Simulation summary

Experimentally, PdH (Fm-3m) has a cohesive energy of 3.29 eV per atom. With the RPA on formation and cohesion (on PBE's orbitals), we obtain for PdH (F-43m) an E_f (RPA) of -0.01 eV per atom and a RPA cohesive energy of 2.96 eV per atom.
With the RPA on formation and cohesion (on PBEsol's orbitals), we obtain for Y2PtSi3 (Fmmm) an E_f (RPA) of -1.03 eV per atom.
With the RPA on formation and cohesion (on PBEsol's orbitals), we obtain for Sr2Pt2Hg (Immm) an E_f (RPA) of -0.76 eV per atom.
Calculations on rhombohedral YZrN₂ (R3̄m, rhombohedral) with the RPA on formation and cohesion (on PBE's orbitals) yield an E_f (RPA) of -1.87 eV per atom and a RPA cohesive energy of 6.76 eV per atom.
Calculations on monoclinic AgCuS₄ (P2/m, monoclinic) with the RPA on formation and cohesion (on PBEsol's orbitals) yield an E_f (RPA) of -0.06 eV per atom and a RPA cohesive energy of 2.83 eV per atom.
Calculations on beta-LiGaO₂ with the RPA on formation and cohesion (on PBEsol's orbitals) yield an E_f (RPA) of -2.23 eV per atom and a RPA cohesive energy of 4.46 eV per atom.
Calculations on PdAs2 (Pa-3) with the RPA on formation and cohesion (on PBEsol's orbitals) (remark: from grey As) yield an E_f (RPA) of -0.36 eV per atom.
With the RPA on formation and cohesion (on PBEsol's orbitals), we obtain for YPtAl2 (Cmcm) an E_f (RPA) of -1.05 eV per atom.
With the RPA on formation and cohesion (on PBEsol's orbitals), we obtain for PtIn (P63/mmc) (remark: from fcc In) an E_f (RPA) of -0.55 eV per atom.
Calculations on Y3GaO6 (Cmc21) with the RPA on formation and cohesion (on PBEsol's orbitals) yield an E_f (RPA) of -3.45 eV per atom and a RPA cohesive energy of 6.36 eV per atom.
With the RPA on formation and cohesion (on PBEsol's orbitals), we obtain for Rb2LiYF6 (Fm-3m) an E_f (RPA) of -3.52 eV per atom and a RPA cohesive energy of 4.58 eV per atom.
Calculations on B2 RhBe with the RPA on formation and cohesion (on PBEsol's orbitals) yield an E_f (RPA) of -0.60 eV per atom and a RPA cohesive energy of 4.90 eV per atom.
Calculations on hexagonal ScZnGa (P6₃mc, hexagonal) with the RPA on formation and cohesion (on PBEsol's orbitals) yield an E_f (RPA) of -0.57 eV per atom and a RPA cohesive energy of 3.02 eV per atom.
Calculations on Nb3Si2 (P4/mbm) with the RPA on formation and cohesion (on PBEsol's orbitals) yield an E_f (RPA) of -0.67 eV per atom.
Calculations on BaCd2P2 (P-3m1) with the RPA on formation and cohesion (on PBEsol's orbitals) yield an E_f (RPA) of -0.70 eV per atom and a RPA cohesive energy of 2.77 eV per atom.
With the RPA on formation and cohesion (on PBEsol's orbitals), we obtain for monoclinic Li₂YScO₄ (P2/c, monoclinic) an E_f (RPA) of -3.18 eV per atom and a RPA cohesive energy of 5.70 eV per atom.
Calculations on BaPtSi (P213) with the RPA on formation and cohesion (on PBEsol's orbitals) yield an E_f (RPA) of -0.97 eV per atom.
Experiment gives SrMoO4 (I41/a) a formation enthalpy of -1549.3 kJ/mol, or -2.6762 eV/atom (tetragonal, 298 K). Calculations on scheelite-type SrMoO4 (I41/a) with the RPA on formation and cohesion (on PBEsol's orbitals) yield an E_f (RPA) of -2.62 eV per atom and a RPA cohesive energy of 5.54 eV per atom.
With the RPA on formation and cohesion (on PBE's orbitals), we obtain for ZrTiN2 (R-3m) an E_f (RPA) of -1.75 eV per atom and a RPA cohesive energy of 6.73 eV per atom.
With the RPA on formation and cohesion (on PBEsol's orbitals), we obtain for orthorhombic CaBi₂ (Cmcm, orthorhombic) an E_f (RPA) of -0.57 eV per atom and a RPA cohesive energy of 2.75 eV per atom.
Calculations on orthorhombic Ca₂Pt₂Zn (Immm, orthorhombic) with the RPA on formation and cohesion (on PBEsol's orbitals) yield an E_f (RPA) of -0.86 eV per atom.
With the RPA on formation and cohesion (on PBEsol's orbitals), we obtain for triclinic CaZrGeO₅ (P1̄, triclinic) (remark: from hcp Zr) an E_f (RPA) of -2.94 eV per atom.
With the RPA on formation and cohesion (on PBEsol's orbitals), we obtain for SnTeS4 (P-3m1) (remark: from white Sn) an E_f (RPA) of -0.20 eV per atom.
Measurements on CsN3 (I4/mcm) find a formation enthalpy of -2.4 kcal/mol (298 K). With the RPA on formation and cohesion (on PBEsol's orbitals), we obtain for tetragonal CsN₃ (I4/mcm, tetragonal) an E_f (RPA) of -0.02 eV per atom and a RPA cohesive energy of 3.80 eV per atom.
With the RPA on formation and cohesion (on PBEsol's orbitals), we obtain for BaHg2Sn2 (I4/mmm) (remark: from white Sn) an E_f (RPA) of -0.48 eV per atom.
Calculations on tetragonal YScPt₂ (P4/mmm, tetragonal) with the RPA on formation and cohesion (on PBEsol's orbitals) yield an E_f (RPA) of -1.23 eV per atom.
Calculations on orthorhombic NbPd₂ (Immm, orthorhombic) with the RPA on formation and cohesion (on PBEsol's orbitals) yield an E_f (RPA) of -0.48 eV per atom.
Measurements on NiSi (Pnma) find a formation enthalpy of -20.5 kcal/mol (298 K). Calculations on orthorhombic NiSi (Pmmn, orthorhombic) with the RPA on formation and cohesion (on PBEsol's orbitals) yield an E_f (RPA) of -0.35 eV per atom.
With the RPA on formation and cohesion (on PBE's orbitals), we obtain for rhombohedral LiNbN₂ (R3̄m, rhombohedral) an E_f (RPA) of -0.94 eV per atom and a RPA cohesive energy of 5.41 eV per atom.
With the RPA on formation and cohesion (on PBEsol's orbitals), we obtain for orthorhombic CsVN₂ (Cmce, orthorhombic) an E_f (RPA) of -0.70 eV per atom and a RPA cohesive energy of 4.53 eV per atom.
Calculations on cubic LiIrAl₂ (Fm3̄m, cubic) with the RPA on formation and cohesion (on PBEsol's orbitals) yield an E_f (RPA) of -0.73 eV per atom.
With the RPA on formation and cohesion (on PBE's orbitals), we obtain for trigonal CaZn₂N₂ (P3̄m1, trigonal) an E_f (RPA) of -0.49 eV per atom and a RPA cohesive energy of 3.15 eV per atom.